First-principles data

We ran optB88-vdW//rev-vdW-DF2 on Al(CH3)Cl2(ads) → Al(CH3)Cl(ads) + Cl(ads) on the Mo(110) surface (remark: the same calculation in rev-vdW-DF2 missed its lab check; no saddle, as the path falls straight to the products; a reactant or product has no intact minimum; further bonds break past the saddle) and found that its energy of the highest point on the proposed path relative to the gas-phase reactant is -2.35 eV.

We ran r2SCAN+rVV10//rev-vdW-DF2 on Al(CH3)Cl2(ads) → Al(CH3)Cl(ads) + Cl(ads) on the Ru(0001) surface (remark: the same calculation in rev-vdW-DF2 missed its lab check; the path may not begin at the reactant's pose; no saddle, as the path falls straight to the products) and found that its energy of the highest point on the proposed path relative to the gas-phase reactant is -2.69 eV.